DFT results

We ran r2SCAN+SOC on a two-dimensional crystal of PbSeO<sub>3</sub> and found that its conduction band minimum below the vacuum level is 2.27 eV. We ran PBE on orthorhombic AlGaNP (space group Pmm2) (-0.5% biaxial strain in the (001) plane) and found that its atomic volume is 15.4 Å3/atom. We ran PBEsol on delta-WN (space group P-6m2) (-0.75% biaxial strain in the (0001) plane) (remark: without LO-TO splitting) and found that its ω<sub>max</sub>(Γ) is 490 cm⁻¹. When HfTa3Al2C2 (space group P3m1) is calculated with MACE-MPA-0 (machine-learned potential), the ΔE<sub>f</sub> is -0.60 eV atom⁻¹. When monoclinic Al<sub>2</sub>GaN<sub>3</sub> (space group Cm) (-1.5% biaxial strain in the (010) plane) is calculated with LDA, the conduction-band effective mass is 0.29 m_e. We ran PBEsol on a two-dimensional crystal of ordered MoS<sub>1.5</sub>Se<sub>0.5</sub> (-2.4% biaxial strain in its plane) and found that its E<sub>strain</sub> is 18.71 meV/atom and its mean in-plane stress (σ<sub>xx</sub> + σ<sub>yy</sub>)/2 (negative in compression) is -4.378 N/m. We ran WC on ilmenite-type SnMgO<sub>3</sub> (space group R-3) (-1.5% biaxial strain in the (0001) plane) and found that its harmonic average of the effective mass of holes over crystal directions is 1.826 m_e, its E<sub>strain</sub> is 5.590 meV/atom and its average in-plane stress (tensile positive) is -5.254 GPa. We ran PBE+D3(BJ) on trigonal Zn<sub>4</sub>S<sub>2</sub>SeTe (space group P3m1) and found that its conduction-band effective mass is 0.13 m_e. When trigonal ordered Sn<sub>0.125</sub>Ge<sub>0.625</sub>Si<sub>0.25</sub> (space group P3m1) is calculated with r2SCAN+SOC, the ΔE<sub>f</sub> is 0.06 eV atom⁻¹. We ran PBEsol on BaGeSi (space group R3m) and found that its ΔE<sub>f</sub> is -0.33 eV atom⁻¹. We ran GFN1-xTB (tight binding) on monoclinic ordered WS<sub>0.75</sub>Se<sub>1.25</sub> (space group Cm) (-0.75% biaxial strain in the (100) plane) (remark: doubtful) and found that its conduction-band effective mass is 0.57 m_e. We ran r²SCAN on tetragonal ordered Zr<sub>0.2</sub>Ti<sub>0.8</sub>N (space group I4/m) (-1% biaxial strain in the (001) plane) and found that its N(E) within ~0.2 eV of E<sub>F</sub> is 0.402 states/eV per atom, its E<sub>strain</sub> is 4.474 meV/atom and its average in-plane stress (tensile positive) is -7.053 GPa.